1. InGaZnO4 with an amorphous structure, O atom (bonded to 3 Ga and 1 Zn; 2.63 Å from the defect) at interstitial H (charge -1; as a hydroxyl; nearest metals Ga at 2.3 Å, Ga at 2.4 Å, Zn at 2.4 Å, In at 2.6 Å and Zn at 2.7 Å): LAK on r2SCAN geometries (remark: such values missed their lab check; a learned potential made the glass; it may ionize in a larger cell; metals trap two of the electrons, and in HSE06 such forms are almost never as stable as charge +1; includes a lasting rearrangement of the glass) nuclear quadrupole coupling constant C_Q of ¹⁷O 3.71 MHz